Computed values

At the rev-vdW-DF2 level, the elementary step *RhCl(PF₃)₂ + *AlH₂ → *Rh(PF₃)₂ + *AlH₂Cl on the Rh(111) surface (remark: this method missed its lab check; a bond is so stretched that an adsorbate may be little more than its pieces) shows a reaction barrier referenced to the separately adsorbed reactants of 0.19 eV.
At the rev-vdW-DF2 level, the reaction Ru(EtCp)(dmpd)* + H* → Ru(EtCp)* + Hdmpd* on Ru(10-15) (Hdmpd: 2,4-dimethyl-1,3-pentadiene, dmpd: 2,4-dimethylpentadienyl) (remark: this method missed its lab check; the barrier may be far too high, as the path may not begin at the reactant's lowest pose; only an estimate, as no saddle converged) shows a reaction barrier referenced to the separately adsorbed reactants of 1.69 eV.
At the optB88-vdW//rev-vdW-DF2 level, *CH₃C(N)NC(CH₂)CHO + *O → *CH₃C(N)NC(CH₂)CO + *OH on Cu(111) (remark: the same calculation in rev-vdW-DF2 missed its lab check) shows a reaction barrier referenced to the separately adsorbed reactants of 0.94 eV.
At the optB88-vdW//rev-vdW-DF2 level, the surface reaction Al(N(CH₃)₂)2(ads) + Ta(CH₃)₃Cl₂(ads) → Al(N(CH₃)₂)2Cl(ads) + Ta(CH₃)₃Cl(ads) on Al-terminated Al₃Ta(110) (remark: the same calculation in rev-vdW-DF2 missed its lab check; an adsorbed state has a lower form, perhaps behind a barrier; the program warned about an electronic state; a lower minimum lies just before the saddle; the top lies below the separated reactants or products) shows a reaction barrier referenced to the separately adsorbed reactants of -0.52 eV.
At the rev-vdW-DF2 level, the surface reaction RuCl₂(CO)₃(ads) + SiI₃(ads) → RuCl(CO)₃(ads) + SiClI₃(ads) on the Ru/Si-terminated (110) surface of CsCl-type RuSi (remark: this method missed its lab check; further bonds break past the saddle; the top lies below the separated reactants or products) shows a reaction barrier referenced to the separately adsorbed reactants of 0.74 eV.
At the rev-vdW-DF2 level, the reaction Ta(N(CH3)2)2(NH)* + H* → Ta(N(CH3)2)(NH)* + HN(CH3)2* on N-terminated ε-TaN(10-11) (remark: this method missed its lab check; the saddle is only one stage's, and another may be higher; DFT didn't follow the whole path) shows a reaction barrier referenced to the separately adsorbed reactants of 2.45 eV.
According to RPBE//rev-vdW-DF2, the reaction Mo((CH3)3CN)2Cl2* + Al* → Mo((CH3)3CN)2Cl* + AlCl* on Mo(110) (remark: the barrier may be far too high, as the path may not begin at the reactant's lowest pose; an earlier saddle may be higher) has a reaction barrier referenced to the separately adsorbed reactants of 1.01 eV.
According to RPBE//rev-vdW-DF2, the TaCl* + H* → Ta* + HCl* step on the Si-terminated (10-12) facet of TaSi₂ has a reaction barrier referenced to the separately adsorbed reactants of 3.01 eV.
According to RPBE//rev-vdW-DF2, *CH₃C + *O → *CH₂C + *OH on Ir(111) has a reaction barrier referenced to the separately adsorbed reactants of 1.81 eV.
According to RPBE//rev-vdW-DF2, the reaction SiF* + H* → HF* + Si* on Mo/Si-terminated tetragonal MoSi2(110) (remark: a lower path, on which other bonds change too, may exist) has a reaction barrier referenced to the separately adsorbed reactants of 2.04 eV.
At the r²SCAN+rVV10//rev-vdW-DF2 level, the reaction Rh(Cp)* + H* → Rh* + CpH* on Si-terminated MnP-type RhSi(011) (axes b < a < c) (remark: the same calculation in rev-vdW-DF2 missed its lab check; the path may rise further; only an estimate, as no saddle converged) shows a reaction barrier referenced to the separately adsorbed reactants of 2.48 eV.
According to r²SCAN+rVV10//rev-vdW-DF2, the Al(CH₃)₃* + RuCl₄* → Al(CH₃)₃Cl* + RuCl₃* step on the (100) surface of RuAl with Al termination (remark: the same calculation in rev-vdW-DF2 missed its lab check; close to its periodic image, so may depend on the cell's size; further bonds break past the saddle) has a reaction barrier referenced to the separately adsorbed reactants of 0.53 eV.
At the RPBE//rev-vdW-DF2 level, the elementary step RhH(CO)₂* + H* → Rh(CO)₂* + H₂* on Al/Rh-terminated RhAl(110) shows a reaction barrier referenced to the separately adsorbed reactants of 1.81 eV.
According to RPBE//rev-vdW-DF2, the reaction ScHCp2* + H* → ScCp2* + H2* on Al/Sc-terminated Al3Sc(111) (remark: only an estimate, as no saddle converged) has a reaction barrier referenced to the separately adsorbed reactants of 1.01 eV.
According to RPBE//rev-vdW-DF2, the reaction MoO(OH)Cl₂* + H* → MoOCl₂* + H₂O* on Si-terminated Mo₃Si(110) (remark: a lower path, on which other bonds change too, may exist; only an estimate, as no saddle converged) has a reaction barrier referenced to the separately adsorbed reactants of 1.44 eV.
At the r²SCAN+rVV10//rev-vdW-DF2 level, the step W(CH₃)₂* + H* → W(CH₃)* + CH₄* on the Si-terminated (112) facet of the tetragonal phase of WSi₂ (remark: the same calculation in rev-vdW-DF2 missed its lab check; a much lower path may exist) shows a reaction barrier referenced to the separately adsorbed reactants of 1.46 eV.